Calculated properties

formula & case & method & remark & result \\
\hline
4-layer stack of BN in Ab Bc Cb Ba stacking & registry given bottom first, anions in caps & HSE06 on r2SCAN+rVV10 geometries & not checked against measurements & V_2 − V_1 (mean electrostatic potential at each layer's atoms, layers numbered from the bottom) 132.9 mV; V_3 − V_2 (mean electrostatic potential at each layer's atoms, layers numbered from the bottom) 4.2 mV; V_4 − V_3 (mean electrostatic potential at each layer's atoms, layers numbered from the bottom) 88.5 mV \\
a 4-layer stack of WS2 in AbA BaB AcA CaC stacking & sites lettered from the bottom, anions in capitals & rev-vdW-DF2 & not checked against measurements & V_2 − V_1 (mean electrostatic potential at each layer's atoms, layers numbered from the bottom) 8.3 mV; V_3 − V_2 (mean electrostatic potential at each layer's atoms, layers numbered from the bottom) -60.7 mV; V_4 − V_3 (mean electrostatic potential at each layer's atoms, layers numbered from the bottom) -8.8 mV \\
5-layer stack of WSe2 in AbA BcB CaC AcA CbC stacking & registry given bottom first, anions in caps & rev-vdW-DF2 with spin-orbit coupling & not checked against measurements & V_2 − V_1 (mean electrostatic potential at each layer's atoms, layers numbered from the bottom) -42.3 mV; V_3 − V_2 (mean electrostatic potential at each layer's atoms, layers numbered from the bottom) -52.2 mV; V_4 − V_3 (mean electrostatic potential at each layer's atoms, layers numbered from the bottom) -2.0 mV; V_5 − V_4 (mean electrostatic potential at each layer's atoms, layers numbered from the bottom) -60.1 mV \\
4-layer MoS$_2$ with AbA BcB CaC BcB stacking & registry given bottom first, anions in caps & rev-vdW-DF2 & not checked against measurements & V_2 − V_1 (mean electrostatic potential at each layer's atoms, layers numbered from the bottom) -52.9 mV; V_3 − V_2 (mean electrostatic potential at each layer's atoms, layers numbered from the bottom) -61.4 mV; V_4 − V_3 (mean electrostatic potential at each layer's atoms, layers numbered from the bottom) 51.1 mV \\
3-layer stack of H-MoTe2 in AbA CaC AcA stacking & registry given bottom first, anions in caps & HSE06 on r2SCAN+rVV10 geometries & not checked against measurements & V_2 − V_1 (mean electrostatic potential at each layer's atoms, layers numbered from the bottom) 58.2 mV; V_3 − V_2 (mean electrostatic potential at each layer's atoms, layers numbered from the bottom) -7.3 mV \\
a stack of α-In2Se3-type Ga2Se3 (fourfold side down), α-In2Se3-type Ga2Se3 (fourfold side down) and α-In2Se3-type Ga2Se3 (fourfold side up) (bottom to top) in AbBcA BaAcB AcBbA stacking & sites lettered from the bottom, anions in capitals & optB86b-vdW & not checked against measurements; rough, as the gap is nearly or fully closed & V_2 − V_1 (mean electrostatic potential at each layer's atoms, layers numbered from the bottom) -885.1 mV; V_3 − V_2 (mean electrostatic potential at each layer's atoms, layers numbered from the bottom) 27.1 mV \\
a 4-layer stack of MoSe2 in AbA CaC BcB CbC stacking & sites lettered from the bottom, anions in capitals & r2SCAN+rVV10 & not checked against measurements & V_2 − V_1 (mean electrostatic potential at each layer's atoms, layers numbered from the bottom) 55.6 mV; net electron transfer from layer 1 to the overlying layer 2 -1.56 ×10¹² cm⁻²; V_3 − V_2 (mean electrostatic potential at each layer's atoms, layers numbered from the bottom) 48.7 mV; net electron transfer from layer 2 to the overlying layer 3 -1.52 ×10¹² cm⁻²; V_4 − V_3 (mean electrostatic potential at each layer's atoms, layers numbered from the bottom) -6.9 mV; net electron transfer from layer 3 to the overlying layer 4 0.10 ×10¹² cm⁻² \\